First-principles data

When atomic O adsorbed on N-terminated ε-TaN(10-11) is calculated with rev-vdW-DF2, the minimum adsorbate–surface O–Ta distance is 1.92 Å.